First-principles data

With hybrid DFT (HSE06), we obtain for Au5Ag4Sn (space group P3m1, no. 156) a calculated band gap Eg of 0.00 eV.
Calculations on mercuric tungstate (space group C2/c, no. 15) with DFT-PBEsol (remark: doubtful: two programs disagree under PBEsol) yield a relative total energy (I41/a phase taken as zero) of -40.54 meV atom⁻¹.
Calculations on Sr2ZrSnO6 (space group Fm-3m, no. 225) with r2SCAN+rVV10 yield a ΔEf of -3.13 eV atom⁻¹.
Calculations on LaYScAlO6 (space group R3) (-1% uniaxial strain along [11-20]) with DFT (LDA) (remark: doubtful) yield a harmonic mean of the directional hole effective masses of 1.805 m_e.
Calculations on Sc2SbSe (space group R-3m, no. 166) with DFT-PBEsol (remark: without LO-TO splitting) yield a highest-frequency Γ mode without LO–TO splitting of 244 1/cm.
Calculations on Sr2TiNbO6 (space group C2/m, no. 12) with BLYP yield a calculated band gap Eg of 0.00 eV.
Calculations on chalcopyrite MgSiAs2 (space group I-42d) (-4.5% biaxial strain in the (100) plane, other dimensions held) with HLE17 yield a median of the energy distribution of optical transitions of 5.001 eV.
With DFT (r2SCAN), we obtain for La3NbO7 (space group Cmcm) a harmonic mean of the directional hole effective masses of 2.122 m_e.
Calculations on tetradymite-type Bi2Se2Te (uniaxial strain ε = +2.4% along [0001]) with rVV10 yield a harmonic mean of the directional hole effective masses of 0.213 m_e, a ΔE vs. the undeformed cell of 1.738 meV atom⁻¹ and a longitudinal stress in uniaxial tension (+) or compression (−) of 0.717 GPa.
Calculations on sodium lanthanum titanate (space group P4/mmm, no. 123) with revTPSS (remark: doubtful: it includes the strain energy of another functional's geometry) yield a ΔEf of -3.08 eV atom⁻¹.
With EAM (force field), we obtain for Ti5Ta (space group P-62m, no. 189) a VRH shear modulus G of 31.31 GPa, a Hill Young's modulus EH of 85.75 GPa, an elastic constant C11 of 144.4 GPa, an elastic constant C12 of 104.1 GPa, an elastic constant C13 of 69.45 GPa and an elastic constant C33 of 210.9 GPa.
Calculations on ZrNiGe4 (space group P4/mmm, no. 123) ((001) in-plane biaxial strain of -1%) with AM05 yield a calculated band gap Eg of 0.00 eV.
With DFT-PBEsol, we obtain for Li5PS4Cl2 (space group Amm2) a D_calc of 2.030 g/cm³, an average nearest-neighbor distance of 2.218 angstrom, a lattice parameter a of 7.132 angstrom, a b of 10.27 angstrom and a lattice parameter c of 5.916 angstrom.
With GAM, we obtain for Ba4Li8SnBiAs6 (space group I-42m, no. 121) a ΔEf of -0.45 eV atom⁻¹.
Calculations on FrMnSb (space group P4/nmm, no. 129) with SOGGA yield a ΔEf of -0.10 eV atom⁻¹.
With hybrid DFT (HSE06), we obtain for InGa2 (space group I4/mmm) (+2% biaxial strain in the (001) plane) (remark: doubtful: the k-mesh, or the interpolation on it, may be too coarse) a V/N of 22.0 Å3/atom.
With DFT-PBEsol, we obtain for CuCr5Se8 (space group F-43m, no. 216) ((001) in-plane biaxial strain of +2.4%) a magnetic moment per atom of 1.07 Bohr magnetons per atom.
With MACE-MPA-0 (machine-learned potential), we obtain for CdHg3S2Te2 (space group R3m, no. 160) (uniaxial strain ε = -2% along [1-100]) a ΔE vs. the undeformed cell of 1.480 meV atom⁻¹ and a longitudinal stress in uniaxial tension (+) or compression (−) of -0.718 GPa.
With PET-MAD-S 1.6+D3(BJ) (machine-learned potential), we obtain for UBi2O6 (space group P-3m1, no. 164) ((0001) in-plane biaxial strain of +1%) a ΔE vs. the undeformed cell of 2.319 meV atom⁻¹ and an average in-plane normal stress (+ tensile, − compressive) of 2.658 GPa.
Calculations on C4H20Cl6Ir2O6 (space group P-1) with HSE06+D3(BJ) yield a calculated band gap Eg of 3.75 eV.
Calculations on Ba3ZrTi2O9 (space group Cmmm) (at 6 GPa) with evGW@r2SCAN yield a calculated minimum direct band gap of 4.521 eV.
Calculations on C4H10Cl2N10Zn (space group C2/c, no. 15) (under 12 GPa) with HISS (remark: doubtful) yield a harmonic mean of the directional hole effective masses of 2.849 m_e.
With HSE06+BSE, we obtain for BaAl2TiO6 (space group R-3, no. 148) an EB of the lowest-lying direct exciton of 1.470 eV, an EX (lowest bright state) of 3.747 eV, a threshold energy for strong absorption (10 per micrometer) of 3.752 eV, a 589 nm reflectivity of 10.62 % and a real part of the complex refractive index at 589 nm of 1.967.
Calculations on Y8C2BiPb3 (space group Amm2, no. 38) ((001) in-plane biaxial strain of -0.8%) with HSE12s yield a calculated band gap Eg of 0.00 eV.